Calculated properties

At the MACE-MPA-0 (machine-learned potential) level, Sr7Ba2(10-11) surface (space group P-3m1) (10.5 Å thick layer) shows a surface energy γ of 0.29 J/m^2.
According to hybrid DFT (HSE06), Ga2Pt4Sr(001) surface (space group P4_2/mnm) (10.0 Å thick layer) (remark: doubtful: it includes the strain energy of another functional's geometry) has a surface energy γ of 1.44 J/m^2.
At the DFT (PBEsol) level, HgSnS2(11-20) surface (space group P-3m1) (7.3 Å thick layer) shows a surface energy γ of 0.34 J/m^2.
According to MACE-MPA-0 (machine-learned potential), the (11-20) surface of RuNi (space group P3m1) (6.6 Å film) has a surface energy γ of 2.65 J/m^2.